First-principles data

When alpha-Al₂O₃(0001) (6.6 Å slab) is calculated with GGA-PBE, the surface energy σ is 1.46 J/m^2. When Al2O3 (R-3c) is measured, the mean surface energy is 1 J/m² (from equilibrium with liquid nickel, sessile drop). We ran WC on the (11-20) surface of wurtzite ZnTe (P63mc) (8.7 Å film) (remark: doubtful: it includes the strain energy of another functional's geometry) and found that its surface energy σ is 0.28 J/m^2. Experiment gives ZnTe (F-43m) a surface energy of 0.56 J/m² ((110) face, fracture energy, fracture experiments). We ran r²SCAN on K₂PdCl₆(111) (Fm-3m) (23.0 Å slab) (remark: doubtful: it includes the strain energy of another functional's geometry) and found that its surface energy σ is 0.10 J/m^2. When AgCuAl₃(11-20) (P3m1) (4.2 Å slab) is calculated with GGA-PBEsol, the surface energy σ is 0.99 J/m^2. We ran GGA-PBEsol on SrMg₂FeH₈(10-10) (P-3m1) (7.8 Å slab) (remark: doubtful) and found that its surface energy σ is 0.64 J/m^2. When the (010) surface of TiAl2 (Cmmm) (18.1 Å film) is calculated with PET-MAD-S 1.6 (machine-learned potential), the surface energy σ is 1.70 J/m^2. We ran GGA-PBEsol on GaBO₂S(010) (Ima2) (13.5 Å slab) and found that its surface energy σ is 0.47 J/m^2. When Cu(001) (8.9 Å slab) is calculated with r²SCAN (remark: doubtful: it includes the strain energy of another functional's geometry), the surface energy σ is 1.70 J/m^2. As measured, Cu (Fm-3m) has a mean surface energy of 1.7 J/m² (approximate, solid-vapour). When the (11-20) surface of LiFeN (P63mc) (5.9 Å film) is calculated with PW91 (remark: doubtful: it includes the strain energy of another functional's geometry), the surface energy σ is 1.82 J/m^2. When Hf₂Ti₂CN₃(11-20) (R-3m) (4.7 Å slab) is calculated with GGA-PBE, the surface energy σ is 3.00 J/m^2. When Pt(111) (15.9 Å slab) is calculated with PET-OMAD-S (machine-learned potential), the surface energy σ is 1.59 J/m^2. In the lab, Pt (Fm-3m) shows a mean surface energy of 2.28 J/m² (polycrystal). We ran GGA-PBE on the (010) surface of TlGaAlP3 (Imm2) (8.0 Å film) and found that its surface energy σ is 0.63 J/m^2. When a (001) slab of arsenopyrite (FeAsS) (8.0 Å slab) is calculated with LAK (remark: doubtful: it includes the strain energy of another functional's geometry), the surface energy σ is 1.00 J/m^2. We ran GGA-PBEsol on GaAlNAs(11-20) (P3m1) (3.5 Å slab) and found that its surface energy σ is 0.21 J/m^2. When the (11-20) surface of Ag3Ge (P-6m2) (4.3 Å film) is calculated with MACE-MPA-0 (machine-learned potential), the surface energy σ is 0.67 J/m^2. We ran RPBE on BeGeAs₂(11-20) (R3m) (3.8 Å slab) and found that its surface energy σ is 0.50 J/m^2.